Simulation summary

According to rev-vdW-DF2, Si3H8 adsorbed on Co/Si-terminated CoSi(100) precovered with 3.4 CO per nm² (1.17 nm² cell) (remark: it may split as it lands) has a shortest Si–Co bond length between adsorbate and surface of 2.26 Å, a shortest H–Co bond length between adsorbate and surface of 1.51 Å, a minimum Si-Si bond length between adsorbate and surface of 2.55 Å, a shortest H–Si bond length between adsorbate and surface of 1.81 Å, a longest silicon-hydrogen bond length in the adsorbate of 1.84 Å and a maximum Si–Si bond distance in the adsorbate of 2.39 Å.